Task: estimate the PBEsol result for C6 Ge5 Si1 [P31m, no. 157].
Answer: low-frequency dielectric constant 11.0

Q: What does PBE+D3(BJ) give for a neutral H interstitial in WMoSe4 [P-6m2] (24-atom cell)?
A: The largest atomic shift in the host crystal is 0.055 Å.

Q: What does PBEsol give for As1 Ga2 P2 Sb1(100) [Imm2, no. 44] (t_film = 7.8 Å) (remark: doubtful: it includes the strain energy of another functional's geometry)?
A: The surface energy γ is 0.69 J m⁻².

Q: What does PBE give for the (001) surface of ScAlO3 [C2/m] (6.4 Å film)?
A: The computed E_g is 3.87 eV.

Task: estimate the PBE result for Ca2 P1(11-20) [R-3m, no. 166] (t_film = 14.6 Å).
Answer: average distance from each atom to its closest neighbor 2.786 Å, geometric slab thickness excluding atomic radii 12.71 Å and minimum interatomic distance 2.694 Å

Q: What does HSE06 give for a (10-10)-oriented film of O1 Ti2 (thickness ~10 Å, Ag replacing the outermost Ti atoms)?
A: The computed E_g is 0.00 eV.

Task: estimate the SevenNet-l3i5 (machine-learned potential) result for the (001) surface of HfZr2N3 [I4/mmm] (20.6 Å film).
Answer: surface energy γ 1.36 J m⁻²

Task: estimate the r²SCAN result for a neutral Ni vacancy defect in B2 C1 Ni2 Y1 [I4/mmm, no. 139] (vs. pure elements, 30 atoms/cell) (remark: doubtful: it includes the strain energy of another functional's geometry).
Answer: E_form 2.12 eV

Task: estimate the r²SCAN result for O substituting for C in C2 Nb4 P1 S1 [P-6m2, no. 187] (biaxial ε_∥ = +2.4% on (0001), doping level 1/8).
Answer: substitution energy -1.04 eV

Q: What does rev-vdW-DF2 give for AlB3N4 [P-43m]?
A: The highest Γ-point phonon frequency of the simulation cell is 1011 cm⁻¹ and the enthalpy of mixing ΔH_mix from the F-43m end members BN and AlN is 294.0 meV atom⁻¹.

Task: estimate the PBE+D3 result for the neutral H interstitial in Hg3 Li1 [P63/mmc, no. 194] (24-atom simulation cell, +1.2% equibiaxial strain parallel to (0001)).
Answer: density of states within about 0.4 eV of the Fermi energy 0.278 states/eV per atom

Task: estimate the PBEsol result for Cu1 In1 Se4 Zn2 [Fmm2, no. 42].
Answer: length of lattice vector a 8.064 Å, b lattice parameter 8.067 Å, unit-cell edge length c 11.42 Å, calculated density 5.588 g/cm^3, average distance from each atom to its closest neighbor 2.433 Å and avg. distance from Cu to its 4 NNs 2.393 Å